r2SCAN predicts that BeAl2SiO6 (space group P42/nmc) has an energy of formation of -3.15 eV per atom. r2SCAN with the gap of HSE06, with independent particles gives HfGeBr6 (space group R3) (gap: HSE06, wavelength: 201, period: 104, width: 31, height: 156) a film's refractive index n at 201 nm of 2.16 and a film's extinction coefficient k at 201 nm of 1.21. r2SCAN predicts that BaMo3S6 (space group Amm2) has a density of 4.55 g/cm³ and a cohesive energy of 4.74 eV/atom. r2SCAN+U predicts that LiNiO2 (space group I-4m2) has a bulk modulus of 141 GPa. r2SCAN gives a (3-1-21) slab of rhombohedral Zn2GeO4 a surface energy of 1.12 J/m². DD-r2SCANH with spin-orbit coupling predicts that LiGaTiGeO6 (space group Cm) has an excess of the least direct gap over the band gap by DD-r2SCANH of 0.00 eV. Boltzmann equation in r2SCAN+rVV10 gives LiAlSe2 (space group P-4m2) (temperature: 300) a mean lattice thermal conductivity at 300 K by the Boltzmann equation in r2SCAN of 21.79 W/(m K), a lattice thermal conductivity in r2SCAN with dispersion forces at 300 K in the worst direction of 9.30 W/(m K), a ratio of the best direction's lattice thermal conductivity to the worst's at 300 K by the Boltzmann equation in r2SCAN of 3.00, a mean width of the phonons, as a share of their frequency, at 300 K by the Boltzmann equation in r2SCAN of 0.70 % and a share of the lattice thermal conductivity that is tunnelling between modes at 300 K by the Boltzmann equation in r2SCAN of 0.00 %. strained cells' stresses (r2SCAN+rVV10) predicts that PbSn3Se4 (space group P21/m) has a longitudinal modulus, as AMSET was given it of 55 GPa. r2SCAN+U gives AgPb2Cu2V3O12 (space group I41/a) (temperature: 300) a share of the heat-carrying phonons' scattering that is by four-phonon collisions at 300 K by the Boltzmann equation in r2SCAN+U of 17.5 % and a free path beyond which half of the heat is carried at 300 K by the Boltzmann equation in r2SCAN+U of 0.9 nm. r2SCAN+rVV10 predicts that a (010) slab of Pb3SnGe4Te8 (space group Cm) has a surface energy of 0.44 J/m². HSE06 predicts that Ag3HgVO4 (space group P1) (carriers: electrons) has a least vertical distance from the electrons' band to the next, near its edge, in HSE06, up to 5 eV of 1.20 eV. PBE0 gives Cd3Zn17O20 (space group Pmm2) a calculated band gap of 2.55 eV. Ziman's formula (on r2SCAN's electron-phonon coupling, with PBEsol's spin-orbit correction) gives MgZrSb (space group I4/mmm) a rise of the phonon-limited resistivity with temperature at 300 K in r2SCAN, with any correction for spin-orbit coupling of 0.360 % per K. r2SCAN gives Y2Ag7O2Br7Cl2 (space group I4/mmm) a net moment of 0.00 μB per atom. HSE06+D3 predicts that PbSbS2F (space group C2/m) has a calculated least direct gap of 1.83 eV and a density of 6.22 g/cm³. r2SCAN+D4 gives NbGeSiP4 (space group R3m) an energy of formation of -0.33 eV per atom. Boltzmann equation in the hybrid HSE06, with Cu's mass set to 106.4 predicts that CuPdO2 (space group Pmna) (temperature: 300, mass of: Cu, mass: 106.4) has a mean width of the phonons, as a share of their frequency, at 300 K by the Boltzmann equation in HSE06, with one element's mass changed of 0.56 %, a share of the lattice thermal conductivity that is tunnelling between modes at 300 K by the Boltzmann equation in HSE06, with one element's mass changed of 0.22 %, a share of the heat-carrying phonons' scattering that is by four-phonon collisions at 300 K by the Boltzmann equation in HSE06, with one element's mass changed of 8.0 % and a free path beyond which half of the heat is carried at 300 K by the Boltzmann equation in HSE06, with one element's mass changed of 181.0 nm. r2SCAN predicts that TlBaLaSi3O9 (space group Cc) has a bulk modulus of 65 GPa. r2SCAN predicts that a (001) slab of Mn6AlSi (space group P4/mmm) has a surface energy of 2.06 J/m². G0W0 from r2SCAN gives Ba3PdO4 (space group Pmmm) (start: r²SCAN) a least direct gap by G0W0 from r2SCAN of 2.27 eV and an excess of the least direct gap over the band gap by G0W0 from r2SCAN of 0.45 eV. r2SCAN gives a (30-1) slab of Sn23O44 (space group P2/m) a surface energy of 1.15 J/m². r2SCANh, of the electrons alone, at long wavelengths predicts that Mg2CdZnSi3As6S (space group P1) has a birefringence of 0.068 and a refractive index of 2.888. r2SCAN+U gives KFePtO4 (space group Pmmn) a net moment of 0.00 μB per atom. r2SCAN+rVV10 gives Cu3HfTe3I (space group R3m) (temperature: 300) a lattice thermal conductivity along c at 300 K by the Boltzmann equation in r2SCAN of 1.38 W/(m K).